Simulation summary

## GeSi7 (P-43m)
DD-r2SCANH with spin-orbit coupling results
calculated band gap: 0.91 eV